DFT results

crystal, space group, theory, remark, Fermi surface area (both spin channels included) [Å⁻²], Fermi velocity averaged over the Fermi surface [×10⁵ m/s], "electronic density of states at the Fermi energy, N(E_F) [states/(eV atom)]"
Pt₂W, "Immm, No. 71", PBEsol, not checked against measurements, 35.0, 6.53, 0.563